Compound, Space group, System, measured, Theory, Remark, Result
PdNiSi, P31m, "point defect Sb(Si) (next to 6 Ni and 3 Pd), 1 in 9", -, r2SCAN, -, N(E) within ~0.4 eV of E_F 0.226 states/eV per atom
AuCu3Sn4, C2/m, "point defect Li(Au), 1 in 4", -, PBE, -, unit-cell edge length a 12.74 Å; b-axis length 4.251 Å; cell length c 7.341 Å; average nearest-neighbor distance at the 8-coordinate dopant site 2.748 Å; volumetric strain based on volume per atom -0.769 %
HfTaO4, P4/mmm, -, -, PBEsol, -, unit-cell edge length a 3.557 Å; cell length c 4.944 Å; mass density 11.24 g/cm^3; average nearest-neighbour interatomic distance 2.153 Å; minimum nearest-neighbour distance 2.147 Å
AgSb2AlSe5, P3m1, -, -, LDA, doubtful: it includes the strain energy of another functional's geometry, enthalpy of formation -0.32 eV atom⁻¹
TiS2, -, isolated sheet, -, PBEsol, -, unit-cell edge length a 3.350 Å; separation of the outermost nuclei along the surface normal 2.853 Å
TaWN2, Pmm2, "Cl substituting for N (next to 4 Ta and 2 W), 1 in 16", -, PBE, -, N(E) within ~0.4 eV of E_F 0.400 states/eV per atom
TiVO4, P21, -, -, r2SCAN+rVV10, -, net magnetic moment μ 0.17 Bohr magnetons per atom
(10-11) hexagonal close-packed Y surface, -, 5.4 Å film, "Y (hcp, P63/mmc): work function 3.1 eV (polycrystal)", WC, -, work function Φ 3.20 eV
(0 0 1) cubic TiC surface, -, 6.4 Å film, -, PBE, -, N(E) within ~0.2 eV of E_F 0.194 states/eV per atom
(1 0 0) MnVO4 surface, Cmmm, 9.4 Å film, -, RPBE, -, N(E) within ~0.2 eV of E_F 0.223 states/eV per atom; spin polarisation near the Fermi level 99.28 %; maximum local spin moment 3.708 Bohr magnetons
PtSe2, -, sheet, -, HSE06, -, conduction band minimum below the vacuum level 4.20 eV
KMg2Zn2AsO3, Amm2, -, -, PBE, -, V/N 17.5 A^3/atom